Crystal	Case	Method	Highest vibrational wavenumber in the harmonic approximation [1/cm]
[Sn(NH<sub>3</sub>)(OH)(H<sub>2</sub>O)<sub>2</sub>]+ in water	distorted seesaw, singlet	B3LYP-D4/C-PCM with no outer waters	3820
aqueous-phase [Nb(O<sub>2</sub>)<sub>3</sub>(H<sub>2</sub>O)<sub>2</sub>]−	roughly dodecahedral, singlet, ligand bound by 6 O; ligand, in any protonation state: peroxide	B3LYP-D4/C-PCM with no outer waters	3827
aqueous-phase [Ca(C<sub>4</sub>H<sub>4</sub>O<sub>6</sub>)(OH)(H<sub>2</sub>O)<sub>4</sub>]−	distorted octahedral, singlet, ligand bound by 1 carboxyl O, protonated at alcohol O ×2; ligand, in any protonation state: L-tartrate	B3LYP-D4/C-PCM with no outer waters	3877
[Te(C<sub>4</sub>H<sub>4</sub>O<sub>6</sub>)(OH)<sub>2</sub>]⁰(aq)	seesaw, singlet, ligand bound by 1 alcohol O and 1 carboxyl O, protonated at alcohol O and carboxyl O; ligand, in any protonation state: L-tartrate	B3LYP-D4/C-PCM with no outer waters	3723
aqueous-phase [Ge(C<sub>6</sub>H<sub>5</sub>O)(OH)<sub>4</sub>]−	trigonal bipyramidal, singlet, ligand bound by 1 phenolic O; ligand, in any protonation state: phenolate	B3LYP-D4/C-PCM with no outer waters	3810
aqueous [Mn(C2H5O7P2)(H2O)4]⁻	octahedral, sextet, ligand bound by 2 phosphoryl O, protonated at alcohol O and phosphoryl O; ligand, in any protonation state: 1-hydroxyethane-1,1-diphosphonate	B3LYP-D4/C-PCM with no outer waters	3832
aqueous [Rh(NH3)(OH)(H2O)4]²⁺	octahedral, singlet	B3LYP-D4/C-PCM with no outer waters	3795
aqueous [Ce(SO3)(H2O)7]⁺	capped square antiprismatic, doublet, ligand bound by 2 O; ligand, in any protonation state: sulfite	B3LYP-D4/C-PCM with no outer waters	3840
[TaO(C<sub>6</sub>H<sub>8</sub>N<sub>3</sub>O<sub>2</sub>)(OH)<sub>2</sub>]⁰(aq)	distorted octahedral, singlet, ligand bound by 1 amine N, 1 carboxyl O and 1 ring N, protonated at ring N; ligand, in any protonation state: L-histidinate	B3LYP-D4/C-PCM with no outer waters	3820
[Rh(NH<sub>3</sub>)<sub>2</sub>(H<sub>2</sub>O)<sub>4</sub>]³⁺ dissolved in water	octahedral, singlet	B3LYP-D4/C-PCM with no outer waters	3778
Fe(C<sub>2</sub>O<sub>4</sub>)<sub>2</sub>(H<sub>2</sub>O)<sub>2</sub>²⁻ (aq)	octahedral, quintet, ligand bound by 4 carboxyl O; ligand, in any protonation state: oxalate	B3LYP-D4/C-PCM with no outer waters	3836
[Fe(C<sub>2</sub>H<sub>3</sub>N<sub>3</sub>)<sub>2</sub>(H<sub>2</sub>O)<sub>4</sub>]²⁺ complex in water	octahedral, quintet, ligand bound by 2 ring N, protonated at ring N ×2; ligand, in any protonation state: 1,2,4-triazole	B3LYP-D4/C-PCM with no outer waters	3828